clean W(110) surface, reaction [C6H12BO2]* + HfCl4 → Cl* + [C6H12BO2]HfCl3* at a full inhibitor layer of pinacolborane (bound by HBpin → BC6H12O2* + ½ H2; 2.7 per nm²), cell footprint 1.48 nm² / rev-vdW-DF2//r2SCAN+rVV10 (remark: not checked against measurements; the top may be a constrained point on the way into the layer) / saddle-point energy relative to the isolated reactants 1.87 eV
clean Cu(111) surface, reaction Ru(EtCp)2 → C14H17Ru* + H* (by C-H scission; Ru(EtCp)2 = bis(ethylcyclopentadienyl)ruthenium) at a full inhibitor layer of 1,3-diisopropylimidazol-2-ylidene (bound by IiPr → IiPr*; 1.3 per nm²), cell footprint 1.48 nm² / optB88-vdW//r2SCAN+rVV10 (remark: not checked against measurements) / saddle-point energy relative to the isolated reactants 1.43 eV / energy barrier with respect to the adsorbed state 2.42 eV / TS energy on the inhibited surface relative to that on the uninhibited surface, each at its best site 1.25 eV / energy change of reaction from isolated reactants to adsorbed products 0.78 eV
bare Ru(0001), reaction HfCl4 → HfCl3* + Cl* at a full inhibitor layer of butyltrihydroxysilane (bound by Si(nBu)(OH)3 → SiC4H11O3* + ½ H2; 5.1 per nm²), 1.57 nm² cell / rev-vdW-DF2//r2SCAN+rVV10 (remark: not checked against measurements; the inhibitors move aside, over an unknown barrier; the top may be a constrained point on the way into the layer; the top of the way in, as none of the reaction's own was located) / saddle-point energy relative to the isolated reactants 0.39 eV / TS energy on the inhibited surface relative to that on the uninhibited surface, each at its best site 2.72 eV
OH-terminated amorphous HfO₂ (6.7 OH nm⁻²), reaction O-H* + HfCpCl3 → O-Hf(C5H5)Cl2* + HCl (HfCpCl3 = trichloro(cyclopentadienyl)hafnium) at a full inhibitor layer of aniline (bound by aniline + OH* → C6H6N* + H2O; 4.2 per nm²), cell footprint 1.19 nm² / optB88-vdW//r2SCAN+rVV10 (remark: not checked against measurements; a higher saddle may lie on the way; from a constrained structure, not a true saddle; one patch of a glass that a learned potential made; the products lie above the transition state) / saddle-point energy relative to the isolated reactants 1.78 eV / TS energy on the inhibited surface relative to that on the uninhibited surface, each at its best site 2.97 eV
OH-terminated amorphous SiO₂ (4.1 OH nm⁻²), reaction O-[C10H23Si]* + MoCl5 → O-MoCl4* + [C10H23Si]Cl at a full inhibitor layer of (dimethylamino)dimethyl(octyl)silane (bound by SiMe2(nOct)(NMe2) + H* → SiC10H23* + C2H7N; 2.8 per nm²), less one molecule per cell,, cell footprint 1.45 nm² / optB88-vdW//r2SCAN+rVV10 (remark: not checked against measurements; one patch of a glass that a learned potential made; the reference layer relaxed to a lower form; the slab has a lower form) / saddle-point energy relative to the isolated reactants 1.97 eV / energy barrier with respect to the adsorbed state 2.86 eV / energy change of reaction from isolated reactants to adsorbed products 0.61 eV / overall energy change of reaction from isolated reactants to isolated products 1.02 eV
pristine TiN(100), reaction C6H13S* + H2 → HexSH + H* at a full inhibitor layer of hexanethiol (bound by HexSH → C6H13S* + ½ H2; 5.6 per nm²), cell footprint 1.78 nm² / RPBE//r2SCAN+rVV10 (remark: r2SCAN+rVV10 missed its lab check on layers' densities and losses; a higher saddle may lie on the way) / saddle-point energy relative to the isolated reactants 1.27 eV / largest step barrier relative to a minimum on the path 0.57 eV